First-principles data

## BiSbSe3 (Pnma)
PBE results
remark: doubtful: it includes the strain energy of another functional's geometry
energy of formation: -0.3 eV/atom

## C₂GaV (#156)
LDA results
remark: doubtful: it includes the strain energy of another functional's geometry
energy of formation: 0.5 eV/atom

## Li₃Ni₃O₈Ti (#15)
PBE+U results
energy of formation: -1.9 eV/atom

## NbRu2Al (Fm-3m)
PBEsol results
energy of formation: -0.6 eV/atom

## Mg₃O₂Se (#164)
PBEsol results
energy of formation: -2.0 eV/atom

## Ta2WMoS8 (Pmm2)
PBE+D3(BJ) results
energy of formation: -1.1 eV/atom

## F₂Ge (#19)
LDA results
remark: doubtful: it includes the strain energy of another functional's geometry
energy of formation: -2.2 eV/atom
measured: formation enthalpy = -157.35 kcal/mol (298 K)

## ε-Cu₃Sn (#59)
PBEsol results
energy of formation: 0.0 eV/atom
measured: formation enthalpy = -32.8 kJ/mol (orthorhombic Cu3Ti type)

## F₄KY (#166)
SevenNet-0 (machine-learned potential) results
energy of formation: -3.7 eV/atom

## BaGe₃O₉Sr₂ (#123)
MACE-MPA-0 (machine-learned potential) results
energy of formation: -2.3 eV/atom

## HgZnTe2 (P3m1)
PBE results
energy of formation: -0.3 eV/atom

## As₂GaIn₅N₄ (#157)
SevenNet-0 (machine-learned potential) results
energy of formation: 0.1 eV/atom

## GeI₂MgO₂ (#25)
PBE+D3(BJ) results
energy of formation: -1.4 eV/atom

## α-BeCl₂ (#72)
LDA results
energy of formation: -1.6 eV/atom
measured: formation enthalpy = -494 kJ/mol (SiS2 type)

## CGeSi₂ (#160)
WC results
remark: doubtful: it includes the strain energy of another functional's geometry
energy of formation: 0.3 eV/atom

## AgHgS (#63)
PET-OMAD-S (machine-learned potential) results
remark: doubtful: it relaxed to a cell whose proportions differ from the given one's by over 8%
energy of formation: 0.0 eV/atom